First-principles data

We ran r2SCAN+rVV10 on Cu8Cd4Sn3OsTe8Se8 (Imm2) and found that its bulk modulus is 59 GPa.